Computed values

Formula; System; Method; Remark; Result
amorphous In-Zn-O with In:Zn = 2:1; O atom (bonded to 3 In and 1 Zn at 1.97 to 2.18 Å), quenched structure 1, no defects; r2SCAN with semicore states; "such values missed their lab check; a learned potential made the glass"; C_Q(¹⁷O) -1.40 MHz
amorphous In2O3; O atom (bonded to 4 In at 2.11 to 2.35 Å), defect-free, quenched sample 4; r2SCAN with semicore states; "such values missed their lab check; a learned potential made the glass"; C_Q(¹⁷O) 3.11 MHz
reduced-density amorphous InGaZnO4 (ρ = 4.75 g cm⁻³); "O atom (bonded to 2 In and 2 Zn; 3.79 Å from the defect) at an O vacancy (charge 0; the missing O was bonded to 2 In, 1 Ga and 1 Zn; nearest metals Zn at 1.8 Å, Ga at 1.9 Å, In at 2.6 Å, In at 2.6 Å and Ga at 3.3 Å)"; HSE06 on r2SCAN geometries; "such values missed their lab check; a learned potential made the glass"; C_Q(¹⁷O) 2.76 MHz
amorphous In-Zn-O with In:Zn = 1:3; "O atom (bonded to 1 In and 3 Zn; 3.74 Å from the defect) at interstitial H (charge -1; as H on metal; nearest metals Zn at 1.6 Å, Zn at 1.7 Å, Zn at 2.6 Å, Zn at 2.6 Å and Zn at 2.8 Å)"; LAK on r2SCAN geometries; "such values missed their lab check; a learned potential made the glass; usually not the lowest form at this charge; includes a lasting rearrangement of the glass"; C_Q(¹⁷O) -3.85 MHz
amorphous In-Ga-O with In:Ga = 3:1; "O atom (bonded to 1 In and 2 Ga; 3.42 Å from the defect) at interstitial H (charge +1; as a hydroxyl; nearest metals In at 2.7 Å, In at 2.8 Å, In at 2.8 Å, Ga at 3.0 Å and In at 3.2 Å)"; LAK on r2SCAN geometries; "such values missed their lab check; a learned potential made the glass; includes a lasting rearrangement of the glass"; C_Q(¹⁷O) 4.35 MHz
amorphous In-Zn-O with In:Zn = 1:2; "O atom (bonded to 1 In and 3 Zn; 2.93 Å from the defect) at interstitial H (charge -1; as a hydroxyl; nearest metals Zn at 2.4 Å, Zn at 2.5 Å, In at 2.6 Å, In at 2.6 Å and In at 2.8 Å)"; HSE06 on r2SCAN geometries; "such values missed their lab check; a learned potential made the glass; it may ionize in a larger cell; metals trap two of the electrons, and in HSE06 such forms are almost never as stable as charge +1; includes a lasting rearrangement of the glass"; C_Q(¹⁷O) 2.97 MHz
amorphous Ga-Zn-O with Ga:Zn = 1:5; "O atom (bonded to 4 Zn; 3.25 Å from the defect) at an O vacancy (charge 0; the missing O was bonded to 4 Zn; nearest metals Zn at 1.6 Å, Zn at 1.7 Å, Zn at 1.7 Å, Zn at 1.9 Å and Zn at 3.7 Å)"; r²SCAN; "such values missed their lab check; a learned potential made the glass"; "C_Q(¹⁷O) 4.62 MHz; asymmetry η_Q of the quadrupole coupling tensor 0.54"
amorphous 5:1:3 indium-gallium-zinc oxide; "O atom (bonded to 3 In; 2.97 Å from the defect) at an O vacancy holding two H (charge 0; as two H on metals; the missing O was bonded to 3 In and 1 Zn; nearest metals In at 2.0 Å, In at 2.5 Å, Zn at 2.5 Å, In at 2.7 Å and In at 2.8 Å)"; r²SCAN; "such values missed their lab check; a learned potential made the glass; includes a lasting rearrangement of the glass"; "C_Q(¹⁷O) 4.61 MHz; asymmetry η_Q of the quadrupole coupling tensor 0.41"